Calculated properties

| Compound | Space group | System | measured | Method | Computed band gap [eV] |
|---|---|---|---|---|---|
| TaInSe2 | P-6m2 | - | - | HISS | 0.00 |
| 6H-SiC | P63mc | +2.4% biaxial strain in the (0001) plane, other dimensions held | unstrained SiC (6H, P63mc): band gap = 3.0 eV (298 K) | HSE06 hybrid DFT | 2.84 |